## bare Ru(0001), reaction MoF6 → MoF5* + F* (dissociative adsorption), 1.01 nm² cell
r²SCAN+rVV10 results
d(Mo–F) at the TS (bond cleaved): 2.20 angstrom
minimum possible magnitude of the imaginary frequency at the saddle point: 57 cm^-1

## TiN (100), bare, reaction MoOF4 → MoOF3* + F*, simulation cell cross-section 1.16 nm²
r²SCAN+rVV10 results
dTS(Mo–F) of the bond cleaved in the reaction: 2.92 angstrom
lower bound on the saddle-point imaginary frequency: 144 cm^-1
zero-point energy of the transition state less that of the separated reactants: -0.01 eV